Computed values

* Y$_{10}$In$_3$As$_3$ (space group P$\bar{6}$2m, No. 189): r2SCAN electric field gradient V$_{zz}$ at In 9.32 ×10²¹ V/m², η$_Q$(In) 0.10, magnitude of e²qQ/h at the In site 174 MHz, highest In NQR frequency 29.0 MHz, electric field gradient V$_{zz}$ at As 5.06 ×10²¹ V/m², η$_Q$(As) 0.43
* Ca$_5$Cu$_2$ (space group C2/c, No. 15): r2SCAN average Bader volume of Ca 20.6 Å³, average Bader volume of Cu 57.5 Å³
* Ba3CoC4 (space group C2/m): r2SCAN normalized volume derivative of the magnetic moment, (V/M)(dM/dV) 0.91, bulk modulus 39.7 GPa
* Y4ZnSi3 (space group Pmm2): r2SCAN volume 22.3 Å3/atom
* Ce(SO$_4$)(OH) (space group P2$_1$/c, No. 14): r2SCAN+U computed smallest direct band-gap energy E$_g$,dir 1.97 eV
* MnV(PO$_4$)$_2$ (space group P2$_1$/m, No. 11): r2SCAN+U K$_0$ 53 GPa
* BaZnSiO$_4$ (space group Cm, No. 8): HSE06 computed smallest direct band-gap energy E$_g$,dir 5.62 eV, computed band gap including spin-orbit coupling 5.43 eV
* Cu$_3$AlTe$_4$ (space group P$\bar{4}$3m, No. 215): r2SCAN interband ε$_2$ at 3 eV 1.5, interband ε$_2$ at 5 eV 13
* KMn(PO4)2 (space group P-1): r2SCAN+U μ_Mn 2.60 μB
* YSc$_2$Ni$_9$ (space group R$\bar{3}$m, No. 166): r2SCAN net magnetization 0.14 T, spin polarisation at the Fermi level -44 %
* Ba$_6$AsTe$_2$Br$_3$ (space group C2/m, No. 12): r2SCAN+rVV10 computed band-gap energy 0.00 eV
* Rb2SbB3O8 (space group P21/c), 121Sb Mössbauer spectrum: r2SCAN Sb IS vs. InSb 8.69 mm/s, Sb quadrupole coupling constant 6.18 mm/s, electric field gradient V$_{zz}$ at Sb -14.1 ×10²¹ V/m², η$_Q$(Sb) 0.25
* SrYCuSi$_3$ (space group Fmmm, No. 69): r2SCAN enthalpy of formation -0.62 eV per atom
* Nb$_2$Rh$_6$B (space group Fm$\bar{3}$m, No. 225): r2SCAN CIELAB lightness L* 83, CIELAB a* 0.00, CIELAB yellow-blue coordinate b* -3, chroma (C*$_{ab}$) 3
* BaPd$_3$Ga (space group Cm, No. 8): r2SCAN Ba 5d PDOS at E$_F$ (states/eV/Ba atom) 0.33, Pd 4d PDOS at E$_F$ (states/eV/Pd atom) 0.18, Ga 4s PDOS at E$_F$ (states/eV/Ga atom) 0.048, Ga 4p PDOS at E$_F$ (states/eV/Ga atom) 0.55
* ordered ScGa$_{0.25}$Al$_{0.75}$ (space group R$\bar{3}$m, No. 166): r2SCAN average Bader volume of Sc 12.5 Å³, average Bader volume of Ga 25.8 Å³, average Bader volume of Al 25.4 Å³